Simulation summary

- CH3CHCH2* → CH3CHCH* + H* on Ru(0001): r2SCAN+rVV10//rev-vdW-DF2 (remark: not checked against measurements) ΔrE for separately adsorbed species -0.39 eV
- loss of one I atom from adsorbed SiH3I to the Si/Ti-terminated Ti5Si3(0001) surface, leaving SiH3* and I*: optB88-vdW//rev-vdW-DF2 (remark: not checked against measurements; the program warned about an electronic state; an adsorbate has partly split) ΔrE for separately adsorbed species -1.49 eV
- amorphous HfO2 with 6.7 OH per nm², reaction O-H* + RuCpEt(CO)2 → O-RuEt(CO)2* + CpH (RuCpEt(CO)2 = dicarbonyl(cyclopentadienyl)(ethyl)ruthenium), 1.19 nm² cell: r2SCAN+rVV10 (remark: not checked against measurements; one patch of a glass that a learned potential made) energy of the adsorbed products relative to the separated reactants -0.36 eV, overall reaction energy, separated reactants to separated products 0.29 eV, overall reaction energy, separated reactants to separated products (annealed surface) 0.12 eV, ΔE_des (gaseous product) 0.65 eV
- the reaction Mo(CH2CCH2)Cp(CO)2* → MoCp(CO)2* + CH2CCH2* on Mo(321): rev-vdW-DF2 (remark: this method puts whole depositions too far uphill) ΔrE for separately adsorbed species -0.73 eV
- a-SiO2 with an OH site density of 4.1 sites/nm², reaction [C2H2N3]* + HfCp(NMe2)3 → NMe2* + [C2H2N3]Hf(C5H5)(NMe2)2 (HfCp(NMe2)3 = (cyclopentadienyl)tris(dimethylamido)hafnium) at a full inhibitor layer of 1,2,4-triazole (bound by triazole + OH* → C2H2N3* + H2O; 3.4 per nm²), less one molecule per cell,, 1.45 nm² supercell: optB88-vdW//r2SCAN+rVV10 (remark: not checked against measurements; one patch of a glass that a learned potential made; the slab has a lower form) overall reaction energy, separated reactants to separated products -0.68 eV
- otherwise H-covered diamond(001)-2×1, reaction CH3* → CH2* + H* (decomposition of an adsorbed fragment; the group's H moves to a surface C atom that is bonded to its site) at the two atoms of one dimer (C-CH3 and bare C), 1.01 nm² cell: HSE06-D3(BJ)//r2SCAN+rVV10 (remark: not checked against measurements) reaction energy ΔE -0.25 eV
- Ta(CH3O)3(NH3)* → Ta(CH3O)3(NH2)* + H* on the N-terminated ε-TaN(10-11) surface: optB88-vdW//rev-vdW-DF2 (remark: this method puts whole depositions too far uphill) ΔrE for separately adsorbed species -1.72 eV
- SiHBr3* → SiBr3* + H* on the Si-terminated TaSi2(10-12) surface: r2SCAN+rVV10//rev-vdW-DF2 (remark: not checked against measurements) ΔrE for separately adsorbed species -1.00 eV
- the reaction MoCl5* + SiCl3* → MoCl4* + SiCl4* on Si-terminated Mo3Si(110): optB88-vdW//rev-vdW-DF2 (remark: this method puts whole depositions too far uphill) ΔrE for separately adsorbed species 0.69 eV
- hydroxylated α-Al2O3(0001), with 15.3 bridging OH per nm², reaction O-H* + O-TiCl3* → (O)2TiCl2* + HCl (later ligand exchange; following O-H* + TiCl4 → O-TiCl3* + HCl; the grafted Ti is bonded to one O and two OH of the surface), 1.37 nm² cell: r2SCAN+rVV10 (remark: not checked against measurements) net reaction energy to the desorbed, separated products 1.38 eV, reaction energy ΔE before by-product desorption, products adsorbed 0.80 eV, desorption energy of the volatile product 0.58 eV
- the reaction PH3* → PH2* + H* on Ni-terminated δ-Ni2Si(100) (axes b < a < c): rev-vdW-DF2 (remark: not checked against measurements) ΔrE for separately adsorbed species -0.40 eV
- dissociation of adsorbed Si2H6 into adsorbed SiH3SiH2 and an adsorbed H atom on Si-terminated IrSi(011) (axes b < a < c): RPBE//rev-vdW-DF2 (remark: not checked against measurements; an adsorbate has partly split) ΔrE for separately adsorbed species -1.81 eV
- elementary step Si3H8(ads) + F(ads) → SiH3SiH2SiH2(ads) + HF(ads) on the Si-terminated (10-12) surface of NbSi2: rev-vdW-DF2 (remark: not checked against measurements) ΔrE for separately adsorbed species 0.72 eV
- the reaction Rh(CH2CHCH2)2* + H* → Rh(CH2CHCH2)* + CH3CHCH2* on Si-terminated MnP-type RhSi(011) (axes b < a < c): optB88-vdW//rev-vdW-DF2 (remark: this method puts whole depositions too far uphill) ΔrE for separately adsorbed species -0.51 eV
- Ru(0001) surface covered by disordered RuO2 with 3.8 OH/nm² (Ru native-oxide model), reaction O-H* + MoOCl4 → O-MoOCl3* + HCl, 1.57 nm² supercell: RPBE//r2SCAN+rVV10 (remark: not checked against measurements; its electronic state is in doubt; one patch of a glass that a learned potential made; other bonds change too) energy of the adsorbed products relative to the separated reactants 0.68 eV, overall reaction energy, separated reactants to separated products 0.64 eV, ΔE_des (gaseous product) -0.05 eV
- bare Co(0001) slab, reaction Hf(NMe2)4 → Hf(NMe2)3* + NMe2* (Hf(NMe2)4 = tetrakis(dimethylamido)hafnium) at a full inhibitor layer of bis(dimethylamino)dimethylsilane (bound by SiMe2(NMe2)2 → SiC6H17N2* + ½ H2; 0.7 per nm²), 1.47 nm² supercell: rev-vdW-DF2//r2SCAN+rVV10 (remark: not checked against measurements; the inhibitors move aside, over an unknown barrier) energy of the adsorbed products relative to the separated reactants -1.96 eV
- NH3* + F* → NH2* + HF* step on the (110) surface of IrAl with mixed Al/Ir termination: r2SCAN+rVV10//rev-vdW-DF2 (remark: not checked against measurements) ΔrE for separately adsorbed species 0.79 eV
- the reaction CH2CHCH2* → CH2CHCH* + H* on Rh(211): r2SCAN+rVV10//rev-vdW-DF2 (remark: not checked against measurements; the slab's lower magnetic state isn't used) ΔrE for separately adsorbed species 0.17 eV
- the reaction Ti(C2H5)Cl3* → Ti(C2H4)Cl3* + H* on Al-terminated Al3Ti(110): optB88-vdW//rev-vdW-DF2 (remark: this method puts whole depositions too far uphill) ΔrE for separately adsorbed species 0.38 eV
- the reaction CH3CH(C)CH3* → CH3C(C)CH3* + H* on Al/Ni-terminated NiAl(110): RPBE//rev-vdW-DF2 (remark: not checked against measurements) ΔrE for separately adsorbed species 0.18 eV
- decomposition of surface-bound CCHCHC to 2 surface-bound CHC fragments on the Ni(111) facet: optB88-vdW//rev-vdW-DF2 (remark: not checked against measurements) ΔrE for separately adsorbed species 0.34 eV
- the reaction SiF3I* → SiF3* + I* on Si-terminated tetragonal WSi2(112): r2SCAN+rVV10//rev-vdW-DF2 (remark: not checked against measurements) ΔrE for separately adsorbed species -1.60 eV
- bare Si0.5Ge0.5(100), with buckled dimers (p(2×2)), reaction B2H6 → B2H5* + H*, 1.22 nm² cell: HSE06-D3(BJ)//r2SCAN+rVV10 (remark: not checked against measurements; one random arrangement of the alloy; other bonds change too) energy of the adsorbed products relative to the separated reactants -1.39 eV
- AlHI2* -> AlI2* + H* on γ-TiAl(110) with Al termination: r2SCAN+rVV10//rev-vdW-DF2 (remark: this method puts whole depositions too far uphill; the slab's lower magnetic state isn't used) ΔrE for separately adsorbed species -0.49 eV